Calculated properties

With LAK on r²SCAN geometries, we obtain for a Zn atom (bonded to 4 O; 2.85 Å from the defect) at an O vacancy (charge 0; the missing O was bonded to 1 In and 2 Zn; nearest metals In at 1.8 Å, Zn at 1.8 Å, Zn at 2.2 Å, Zn at 2.8 Å and In at 3.4 Å) in non-crystalline In–Ga–Zn oxide with [In]:[Ga]:[Zn] = 1:1:2 (remark: such values missed their lab check; a learned potential made the glass; the sign means little, as η is near 1) a C_Q(⁶⁷Zn) of 11.4 MHz.
With r²SCAN with semicore states, we obtain for a Zn atom (bonded to 4 O at 1.97 to 2.06 Å) in amorphous InGaZnO4 (cooled at 3 K/ps) (defect-free, quenched sample 4) (remark: such values missed their lab check; a learned potential made the glass) a C_Q(⁶⁷Zn) of 25.4 MHz.
Calculations on a Zn atom (bonded to 4 O; 2.45 Å from the defect) at interstitial H (charge +1; as a hydroxyl; nearest metals Zn at 2.4 Å, Zn at 2.4 Å, Zn at 2.5 Å, Ga at 2.6 Å and Ga at 2.7 Å) in amorphous gallium zinc oxide with an atomic Ga:Zn ratio of 1:1 with HSE06 on r²SCAN geometries (remark: such values missed their lab check; a learned potential made the glass; includes a lasting rearrangement of the glass) yield a C_Q(⁶⁷Zn) of 15.2 MHz.
Calculations on a Zn atom (bonded to 4 O at 1.92 to 2.22 Å) in non-crystalline In–Ga–Zn oxide with [In]:[Ga]:[Zn] = 1:3:2 (melt-quench model no. 7, without defects) with HSE06 on r²SCAN geometries (remark: such values missed their lab check; a learned potential made the glass) yield a C_Q(⁶⁷Zn) of 36.2 MHz.
With LAK on r²SCAN geometries, we obtain for a Zn atom (bonded to 4 O; 3.16 Å from the defect) at an O vacancy (charge +2; the missing O was bonded to 1 In and 3 Zn; nearest metals Zn at 2.2 Å, In at 2.4 Å, Zn at 2.8 Å, Ga at 3.0 Å and Zn at 3.0 Å) in non-crystalline In–Ga–Zn oxide with [In]:[Ga]:[Zn] = 1:3:6 (remark: such values missed their lab check; a learned potential made the glass) a C_Q(⁶⁷Zn) of 24.9 MHz.
With LAK on r²SCAN geometries, we obtain for a Zn atom (bonded to 4 O at 1.92 to 2.03 Å) (the higher in coupling of 2 such) in amorphous indium zinc oxide with an atomic In:Zn ratio of 1:1 (melt-quench model no. 3, without defects) (remark: such values missed their lab check; a learned potential made the glass) a C_Q(⁶⁷Zn) of 20.6 MHz.
With LAK on r²SCAN geometries, we obtain for a Zn atom (bonded to 4 O; to 5 O without the defect; 2.49 Å from the defect) at an O vacancy (charge +2; the missing O was bonded to 2 In and 2 Zn; nearest metals In at 2.2 Å, Zn at 2.5 Å, Zn at 2.5 Å, In at 2.7 Å and In at 3.2 Å) in amorphous indium zinc oxide with an atomic In:Zn ratio of 1:3 (remark: such values missed their lab check; a learned potential made the glass) a C_Q(⁶⁷Zn) of 58.4 MHz.
With HSE06 on r²SCAN geometries, we obtain for a Zn atom (bonded to 4 O at 1.92 to 2.06 Å) in amorphous In-Ga-Zn oxide (In:Ga:Zn = 4:2:3) (defect-free, quenched sample 5) (remark: such values missed their lab check; a learned potential made the glass) a C_Q(⁶⁷Zn) of 21.5 MHz.
Calculations on a Zn atom (bonded to 4 O; 2.89 Å from the defect) at interstitial H (charge +1; as a hydroxyl; nearest metals Zn at 2.5 Å, Zn at 2.6 Å, In at 2.8 Å, Zn at 2.9 Å and Zn at 3.0 Å) in non-crystalline In–Ga–Zn oxide with [In]:[Ga]:[Zn] = 2:1:2 with HSE06 on r²SCAN geometries (remark: such values missed their lab check; a learned potential made the glass) yield a C_Q(⁶⁷Zn) of 25.5 MHz.
With HSE06 on r²SCAN geometries, we obtain for a Zn atom (bonded to 4 O; 3.42 Å from the defect) at an O vacancy (charge 0; the missing O was bonded to 4 Zn; nearest metals Zn at 1.5 Å, Zn at 1.7 Å, Zn at 2.0 Å, Zn at 2.1 Å and Zn at 2.8 Å) in amorphous gallium zinc oxide with an atomic Ga:Zn ratio of 1:5 (remark: such values missed their lab check; a learned potential made the glass) a C_Q(⁶⁷Zn) of -23.5 MHz.
With HSE06 on r²SCAN geometries, we obtain for a Zn atom (bonded to 4 O; 3.44 Å from the defect) at an O vacancy holding two H (charge 0; as two H on metals; the missing O was bonded to 1 In, 1 Ga and 2 Zn; nearest metals Zn at 1.9 Å, Ga at 1.9 Å, Zn at 2.2 Å, In at 2.8 Å and Ga at 3.4 Å) in non-crystalline In–Ga–Zn oxide with [In]:[Ga]:[Zn] = 3:1:2 (remark: such values missed their lab check; a learned potential made the glass) a C_Q(⁶⁷Zn) of 18.5 MHz.
With r2SCAN, we obtain for a Zn atom (bonded to 4 O; 3.92 Å from the defect) at interstitial H (charge -1; as H on metal; nearest metals Zn at 1.7 Å, Zn at 1.8 Å, In at 2.1 Å, Zn at 3.1 Å and Zn at 3.7 Å) in amorphous indium zinc oxide with an atomic In:Zn ratio of 1:2 (remark: such values missed their lab check; a learned potential made the glass; usually not the lowest form at this charge) a C_Q(⁶⁷Zn) of -11.4 MHz and a η (EFG) of 0.64.